Crystal; Space group; Functional; Reflectivity (450 nm) [%]; Reflectivity (550 nm) [%]; Reflectivity (633 nm) [%]; Reflectivity (650 nm) [%]
Y2SeBr2; R-3m, No. 166; r2SCAN+rVV10; 56; 32; 39; 41
Be13Er; Fm-3c, No. 226; r2SCAN; 44; 49; 48; 48
ZnCo2Ta2; P4/mbm, No. 127; r2SCAN; 55; 53; 52; 51
InZn4Ag3Ba2; P-4m2, No. 115; r2SCAN; 64; 68; 71; 71
BiAlMg14; Amm2, No. 38; r2SCAN; 87; 86; 87; 87
In2Au4Rb; I4/mcm, No. 140; r2SCAN; 54; 56; 50; 53
MgHfCoNi; F-43m; r2SCAN; 41; 52; 54; 55
PdHf4C3; R-3m, No. 166; r2SCAN; 43; 46; 51; 52
Au7Zn2Ga2; C2/m; r2SCAN; 63; 67; 70; 70
Ga10NiNd3; Pmmm, No. 47; r2SCAN; 52; 56; 57; 56
RuMgSc2; P4/mmm, No. 123; r2SCAN; 44; 53; 55; 55
Au4Mg4Ba; P42/nmc, No. 137; r2SCAN; 65; 70; 73; 73
Ga5NiLa3; P-62m, No. 189; r2SCAN; 57; 58; 59; 59
Th6Sb3AsP2; C2/m; r2SCAN+rVV10; 35; 33; 28; 28
ThIr3B2; P6/mmm; r2SCAN; 47; 55; 57; 57
EuCaPBr; R3m, No. 160; r2SCAN+rVV10; 24; 22; 21; 20